Computed values

At the r²SCAN+rVV10 level, an M-phase (P21/c) HfO2 (-111) film with 6 layers of metal ions and vacuum on both sides (clean surfaces, 2 Dy substituting for Hf and 1 O vacancy per 44 Å² cell, dopants in the subsurface (second) cation layer) (remark: not checked against measurements; includes a move of the O vacancy to the surface) shows a Dy solution energy with bixbyite Dy2O3 as the Dy source and monoclinic HfO2 as the sink of 0.260 eV per Dy and a ΔE_vac(doped) − ΔE_vac(undoped) with ΔE_vac taken as dopant-side face minus far face of -0.39 eV.